First-principles data

interstitial C at the coincidence interface of Si-terminated CoSi2(111) with two sheets of graphene, most stable site, one solute atom per 1.10 nm², matched at 3:7 surface cells, rotated by 10.9°, graphene strained by 0.1% and 0.1% by r2SCAN+rVV10 (remark: an idealized interface, with no sites tried inside the graphene) -> nearest Si neighbor distance of the C solute 1.77 Å, nearest Co neighbor distance of the C solute 1.83 Å, Bader charge of solute C -1.95 e, Hirshfeld magnetic moment of the carbon solute 0.00 μ_B, carbon solute atomic volume from Voronoi analysis 12.0 Å³
C substituting for Si at the coincidence interface of tetragonal WSi2(110) with Si-terminated 3C-SiC(111), most stable site, one solute atom per 0.71 nm², matched at 4:9 surface cells, rotated by 0.2°, SiC strained by -1.7% and -2.5% by DFT (r2SCAN) (remark: an idealized interface, with no sites tried inside the SiC; a lower, rearranged form isn't counted) -> nearest Si neighbor distance of the C solute 1.91 Å, nearest W neighbor distance of the C solute 2.24 Å, Bader charge of solute C -1.98 e, Hirshfeld magnetic moment of the carbon solute 0.00 μ_B, carbon solute atomic volume from Voronoi analysis 13.3 Å³
Si-site C at the (101) twin boundary in the C54 phase of TiSi$_{2}$, most stable site, one solute atom per 0.80 nm², with a the shortest axis and c the longest by DFT (r2SCAN) -> nearest Si neighbor distance of the C solute 1.86 Å, nearest Ti neighbor distance of the C solute 2.04 Å, Bader charge of solute C -2.30 e, carbon solute atomic volume from Voronoi analysis 11.4 Å³
interstitial C at the coincidence interface of tetragonal MoSi2(110) with N-terminated TiN(111), most stable site, one solute atom per 0.71 nm², matched at 4:9 surface cells, rotated by 0.1°, TiN strained by 0.9% and 0.6% by DFT (r2SCAN) (remark: an idealized interface, with no sites tried inside the TiN) -> nearest Si neighbor distance of the C solute 1.83 Å, nearest Mo neighbor distance of the C solute 2.45 Å, Bader charge of solute C -2.54 e, carbon solute atomic volume from Voronoi analysis 10.9 Å³